Computed values

crystal & space group & case & theory & remark & result \\
\hline
Pca2₁ Hf$_{0.5}$Zr$_{0.5}$O$_2$ with 6.25% La on cation sites and 3.12% H on anion sites & - & stress-free, one quasi-random Hf15Zr15La2O62H2 cell, uniform polarization reversal through the tetragonal structure & DFT-PBEsol & not checked against measurements & transition-state energy for polarization switching, relative to the initial polar state 60.3 meV per formula unit; energy difference between the reversed and initial states at fixed dopant positions 36.0 meV per formula unit; ½ΔP on switching, c-axis component 48.5 μC/cm2 \\
one Cr atom adsorbed on bare NiSi(010) (Pnma, b < a and b < c) & - & - & rev-vdW-DF2 & the same calculation in r2SCAN+rVV10 missed its lab check on barriers; the adatom is metastable, as it's lower once it enters or rearranges the surface; the thin slab distorts; the surface is metastable, as it has a lower form & E$_a$ for hopping along the fast-diffusion direction 0.977 eV; second-lowest directional hopping barrier for surface diffusion 1.492 eV \\
Zr & P6$_3$/mmc & Cr dissolved & DFT-r2SCAN & this method missed its lab check & equilibrium activation energy for diffusion by the interstitial mechanism, relative to its most stable site 1.74 eV \\
one Hf adatom at the triangular-microfaceted B step of the Pt(111) surface & - & - & RPBE & the adatom is metastable, as it's lower once it enters or rearranges the surface & energy at the lower step edge relative to the terrace -1.016 eV \\
silicon (111) surface, initially bare with a (2×2) adatom and rest-atom structure, with 19.5 × 10¹⁴ F atoms/cm² adsorbed & - & reaction HF(g) → F(surface) + 1/2 H2(g), 1.53 nm² cell & r²SCAN+rVV10 & this method missed its lab check on metals; a rebuilt layer, which a real surface needn't reach & mean differential reaction energy over the range from zero to this coverage -1.60 eV \\
carbon adatom on rhodium (100) & - & - & transition-state theory on RPBE with r²SCAN+rVV10's prefactor & the same calculation in r2SCAN+rVV10 missed its lab check on barriers & adatom hop rate per path along the easy diffusion direction at 25 °C 1.7e-10 s⁻¹; adatom hop rate per path along the easy diffusion direction at 100 °C 6e-06 s⁻¹; adatom hop rate per path along the easy diffusion direction at 250 °C 0.90 s⁻¹; adatom hop rate per path along the easy diffusion direction at 400 °C 660 s⁻¹ \\
In at the coincidence interface of Cu(111) with C-terminated 3C-SiC(-1-1-1) & - & substituting on the most open Cu site, one solute atom per 0.72 nm², matched at 13:9 surface cells, rotated by 13.9°, SiC strained by -1.4% and -1.4% & DFT-r2SCAN & not checked against measurements; an idealized interface, with no sites tried inside the SiC & impurity segregation energy with respect to the substitutional position in bulk Cu (negative = attractive) -0.04 eV \\
CoH(PF$_3$) on the Co/Si-terminated (110) surface of CoSi$_2$ & - & - & rev-vdW-DF2 & - & d_Co–H of the adsorbed species 1.71 Å \\
clean Si$_{0.5}$Ge$_{0.5}$(001)(2×1) & - & band of the Si-H stretch of SiH bonded to two Ge and Si (one mode per cell) at the reacting site after the step SiH3CH3(g) → SiH2CH3* + H* (at the two atoms of one dimer (bare Si and bare Si)), 2.5 nm² cell & rev-vdW-DF2 & the product may have lower forms & mean bond length ⟨r⟩ of the stretching bonds 1.508 Å \\
reaction Ni(iPr-dad)2* → Ni(CH3CH(CH3)NCHCHNC(CH3)CH3)(iPr-dad)* + H* on Al/Ni-terminated NiAl(110) precovered with 21.9 Ni per nm² & - & 1.64 nm² cell, iPr-dad: 1,4-diisopropyl-1,4-diazabutadiene & optB88-vdW//rev-vdW-DF2 & the same calculation in rev-vdW-DF2 missed its lab check on clean surfaces' barriers & activation energy (E$_a$) relative to the adsorbed reactant state 0.76 eV; transition-state energy referenced to the vapour-phase reactant -2.15 eV \\
solid Fe(phen)2(CNS)2 & - & molecular crystal, space group Pbcn, 4 formula units per primitive cell & PBE0-D4//rev-vdW-DF2 & the same calculation in rev-vdW-DF2 missed its lab check on differences between like compounds & vibrationless sublimation energy Δ$_{sub}$E at 0 K 286.9 kJ/mol; ΔH$_{subl}$ at 298 K (est., static energy less 2RT) 281.9 kJ/mol; D4 dispersion correction to the static sublimation energy 217.4 kJ/mol \\
bare RuAl(110) surface & - & ordered monolayer of the carboxylic acid C5H10O2 (R-COOH → RCOO* + ½ H2, R = butyl) & rev-vdW-DF2 & this kind of calculation missed its lab check; r2SCAN+rVV10's magnetism here may be an artefact & most stable coverage by energy per molecule (among 3.19, 3.99 and 5.32) 3.19 molecules/nm² \\
breakdown of Ir(CH$_2$CHCH$_2$)$_2$(CH$_2$CHCH) already adsorbed on iridium (100) into Ir(CH$_2$CHCH$_2$)$_2$* and CH$_2$CHCH* & - & - & harmonic transition-state theory on r²SCAN+rVV10//rev-vdW-DF2 & the same calculation in rev-vdW-DF2 missed its lab check on barriers & log10 of the forward rate constant in s⁻¹ at 200 °C 10.0; log10 of the forward rate constant in s⁻¹ at 300 °C 10.6; log10 of the forward rate constant in s⁻¹ at 400 °C 11.0; log10 of the reverse rate constant in s⁻¹ at 300 °C, per site at unit coverages 2.1 \\
SiCl$_2$I$_2$ bound to the Si-terminated (210) face of HfSi (unit cell with b < c < a) & - & - & rev-vdW-DF2 & a pose with a barely broken bond is lower; some starts fell apart, so it may be short-lived & adsorption zero-point energy difference, adsorbed minus free state -0.01 eV; sum of net atomic Bader charges over the adsorbate -0.98 e; adsorption-induced work function change at a coverage of one adsorbate per 1.07 nm² 0.79 eV; upper end of the adsorbate's harmonic vibrational spectrum 451 cm^-1 \\
α-Al$_2$O$_3$ & R$\bar{3}$c & carbon-vacancy pair (C$_{\mathrm{Al}}$–v$_{\mathrm{O}}$), net spin 1 μB at charge +2 and 0 μB at charge +1 & DFT-r2SCAN & one charge is never the lowest (negative U) & ΔQ (+2/+1) 4.64 amu^½ Å; maximum ionic displacement between the +2 and +1 charge states 1.03 Å \\
α-cristobalite SiO$_2$(101) surface with 4.9 single silanol groups per nm² & - & band of the bend of OH bonded to Si (mixed with the Si-O stretch of OH bonded to Si; motion of the slab's own bonds; the higher in wavenumber of 2 such; one mode per cell) at the reacting site after the step Mg-O-H* + HfCl4 → Mg-O-HfCl3* + HCl (earlier: MgCp2 binds at O-H and loses Cp as CpH, then H2O replaces the grafted group's Cp with OH, releasing CpH), 1.6 nm² cell & r²SCAN+rVV10 & the product may have lower forms & assigned motion's contribution to the vibrational band 41 % \\
GaAs(110) with a single OH on each outermost Ga and a single H on each outermost As & - & recoil ejection of AsH from the surface, kick along the outward normal to the group AsH as a whole, which has 3 As-Ga bonds to the surface and whose As lies 2.08 Å below the highest atom, 1.35 nm² cell at 0 K, one trajectory after a recoil of 8.669 eV & r²SCAN molecular dynamics & - & maximum restoring force on AsH 3.41 eV/Å; Δz(AsH) at peak force 1.23 Å; angle of departure from the surface normal as the recoiling AsH comes clear 24 degrees; parallel kinetic energy E$_∥$ of AsH on clearing the surface 0.20 eV; kinetic part of the AsH rovibrational energy at escape 0.22 eV; slab kinetic energy as AsH clears the surface 1.26 eV \\
bare TiN(100) surface & - & O atom (bonded to C and Si, and to Ti of the surface; O-C 1.42 Å, O-Si 1.71 Å, O-surface Ti 2.27 Å) of intact adsorbed Si(nPr)(OMe)3, coverage 0.56 per nm² & PBEsol ΔSCF on r²SCAN+rVV10 geometries & not checked against measurements; the hole is probably overscreened in this small cell & core-level O 1s binding-energy shift (relative to O bonded to C and Si in gaseous Si(nPr)(OMe)3, after adding the adsorbate-free surface's work function) -1.47 eV \\
oxygen vacancy with added hydrogen near the interface between SiO$_2$ and (001) silicon & - & 0.5 Å into the amorphous SiO2 from interface 1 & DFT-HSE06 & one site in one model; the passivant doesn't stay bonded at the defect; its rebonding leaves an atom further out short of a bond; not checked against measurements & E$_b$(H) at constant q = +2 (vs. free H atom, E$_b$ > 0 means bound) 1.26 eV \\
a-InZnO (In:Zn = 1:3) & - & Zn atom (bonded to 4 O; 3.83 Å from the defect) at an O vacancy holding one H (charge -1; as H on metal; the missing O was bonded to 3 In and 1 Zn; nearest metals Zn at 1.8 Å, In at 1.9 Å, Zn at 2.0 Å, In at 2.8 Å and In at 3.7 Å) & DFT-r2SCAN & such values missed their lab check; a learned potential made the glass; it may ionize in a larger cell; metals trap two of the electrons, and in HSE06 such forms are almost never as stable as charge +1; includes a lasting rearrangement of the glass & electric quadrupole interaction constant C_Q(⁶⁷Zn) -13.0 MHz; η$_Q$ 0.88 \\
gaseous Al(CH2Ph)Cl2 & - & name: (benzyl)dichloroaluminium & binary-encounter-Bethe (BEB) theory on G0W0 levels//ωB97X-D3(BJ) & not checked against measurements & total electron impact ionisation cross-section at 70 eV 26.1 Å²; total electron impact ionisation cross-section at 100 eV 25.1 Å²; total electron impact ionisation cross-section at 200 eV 19.4 Å²; total electron impact ionisation cross-section at 500 eV 11.2 Å²; total electron impact ionisation cross-section at 1000 eV 6.71 Å² \\
a shorted capacitor of wurtzite AlN (0001) between W(110) electrodes & - & 8 cation planes thick, bcc W strained to fit the film, abrupt single-domain model, polarized from bottom to top, with one N vacancy in the layer of cation plane 7 from the bottom, one per 42 Å², neutral cell & PBEsol with a finer k-mesh on r²SCAN+rVV10 geometries & not checked against measurements & formation energy of a vacancy with respect to N$_2$ at 0 K, without correction 4.61 eV \\
hydroxylated (001) face of monoclinic-phase HfO$_2$ bearing 7.6 bridging OH groups per square nanometer & - & N atom (in C2H6HfN; bonded to 2 C and Hf) of the adsorbed product of the step O-H* + (O)2Hf(NMe2)2* → (O)3Hf(NMe2)* + HNMe2 (earlier: Hf(NMe2)4 binds at O-H and loses NMe2 as HNMe2, then the grafted group loses NMe2 as HNMe2 to another O-H), coverage 0.95 per nm² & HSE06 ΔSCF on r²SCAN+rVV10 geometries & its lab check passed, but had no case like this; the product may have lower forms & N 1s binding energy (referenced to the vacuum level of the adsorbate-free surface, calibrated to one measured line) 402.41 eV \\
solid FeMn2(CO)14 & - & molecular crystal, space group C2/m, 2 formula units per primitive cell & PBE0-D4//rev-vdW-DF2 & the same calculation in rev-vdW-DF2 missed its lab check on differences between like compounds & vibrationless sublimation energy Δ$_{sub}$E at 0 K 114.8 kJ/mol; molar enthalpy of sublimation at T = 298 K 110.0 kJ/mol; D4 dispersion correction to the static sublimation energy 125.9 kJ/mol \\